Task: estimate the PBEsol result for the (110) surface of Ge2C in I41/amd (14.7 Å film).
Answer: surface formation energy 1.17 J/m²

Q: What does PBEsol give for neutral antisite Pd on the Sb sublattice (PdSb) (site 3 of 3) in tetragonal Sr2PdPt3Sb4 in P-4m2 (supercell size: 30 atoms)?
A: The near-Fermi-level density of states (DOS, window half-width ≈ 0.4 eV) is 0.474 states/eV per atom.

Task: estimate the DD-RSH-CAM result for Ag substituting for K in KCuS in P63/mmc (1 in 8).
Answer: theoretical largest energy gap near the Fermi level 1.726 eV and theoretical energy of the lowest unoccupied state relative to the highest occupied state 1.726 eV

Q: What does HSE06 give for the (001) surface of CaLa4N4 in I4/m (7.9 Å film)?
A: The theoretical bandgap energy is 0.00 eV.

Q: What does PBEsol give for neutral antisite Al on the W sublattice (AlW) in cubic Ti2WAl in Fm-3m (supercell size: 32 atoms)?
A: The near-Fermi-level density of states (DOS, window half-width ≈ 0.4 eV) is 0.610 states/eV per atom.

Task: estimate the r2SCAN+rVV10 result for a free-standing 2D crystal of hexagonal TiSe2 in P63/mmc (3 layers thick).
Answer: work function 5.56 eV

Task: estimate the PBEsol result for the (11-20) surface plane of trigonal InMnGaF6 in P312 (10.9 Å thick layer).
Answer: ionization potential 5.45 eV

Task: estimate the r²SCAN result for orthorhombic Ga2GeO5 in Cmcm.
Answer: enthalpy of formation -1.96 eV per atom

Q: What does PBEsol give for Sb substituting for P (site 2 of 2) in Cu3P2O8 in R3 (1 in 4) (remark: not the ground state; doubtful)?
A: The substitutional energy is 3.66 eV.

Q: What does HSE06 give for Zn at the Sn position (ZnSn) (6-fold site) in rhombohedral Ir2PdSn4 in R-3m (site fraction 1/16)?
A: The substitutional energy is 0.99 eV.

Q: What does LDA give for the (010) surface plane of orthorhombic Sc2Ru3Al in Cmmm (6.6 Å thick layer) (remark: doubtful: it includes the strain energy of another functional's geometry)?
A: The surface formation energy is 2.38 J/m².

Task: estimate the PET-OMat-S (machine-learned potential) result for the (10-11) surface of D019 WIr3 in P63/mmc (16.1 Å film).
Answer: surface formation energy 3.12 J/m²

Task: estimate the WC result for trigonal Cs2TaBr6 in P-3m1.
Answer: lowest zone-centre optic mode frequency (negative when imaginary) 42.63 cm-1

Q: What does PET-OMat-S (machine-learned potential) give for neutral antisite Hg on the Cd sublattice (HgCd) (site 2 of 2) in trigonal Cd2HgS3 in P3m1 (24-atom cell, chemical potentials of the pure elements)?
A: The formation energy is 1.05 eV.

Q: What does HSE06 give for the (010) surface plane of orthorhombic In4AlP2Sb3 in Imm2 (4.4 Å thick layer)?
A: The surface formation energy is 0.42 J/m².

Task: estimate the AM05 result for the (001) surface plane of tetragonal Au2Cu in I4/mmm (21.9 Å thick layer) (remark: doubtful: it includes the strain energy of another functional's geometry).
Answer: surface formation energy 1.11 J/m²

Q: What does PBEsol give for the (001) surface plane of monoclinic CuZrF6 in C2/m (12.4 Å thick layer)?
A: The surface formation energy is 0.16 J/m².

Q: What does r²SCAN give for the (11-20) surface plane of trigonal BaScIrO6 in P312 (5.3 Å thick layer)?
A: The magnetization M is 0.00 μ_B/atom.

Q: What does HSE06+D3(BJ) give for monoclinic Hg4Se3S in Pm?
A: The average electron effective mass is 0.33 mₑ.

Task: estimate the r²SCAN result for Zn at the Ga position (ZnGa) (next to 1 Au and 2 Ga) in monoclinic Sc3Au2Ga4 in C2/m (site fraction 1/16).
Answer: near-Fermi-level density of states (DOS, window half-width ≈ 0.4 eV) 0.446 states/eV per atom

Q: What does vdW-DF2 give for In at the Sn position (InSn) in hexagonal Ti3Sn (site fraction 1/6)?
A: The substitutional energy is 0.42 eV.

Q: What does PBEsol give for a neutral vacancy on the Bi sublattice (VBi) in rhombohedral BiAlF6 in R-3 (supercell size: 32 atoms)?
A: The theoretical largest energy gap near the Fermi level is 4.977 eV and the theoretical energy of the lowest unoccupied state relative to the highest occupied state is 0.037 eV.

Q: What does PET-OMat-S (machine-learned potential) give for Mn at the Nb position (MnNb) in tetragonal Zr2NbSi2 in P4/mbm (site fraction 1/6)?
A: The substitutional energy is 1.01 eV.

Q: What does r²SCAN give for neutral antisite In on the Zn sublattice (InZn) in tetragonal Rh4NiZnIn2 in P4/mmm (supercell size: 32 atoms)?
A: The near-Fermi-level density of states (DOS, window half-width ≈ 0.4 eV) is 0.454 states/eV per atom, the spin polarisation in the vicinity of the Fermi level is -34.04 %, the total spin magnetic moment of the cell is 7.681 Bohr magnetons and the maximum atom-resolved spin moment is 1.137 Bohr magnetons.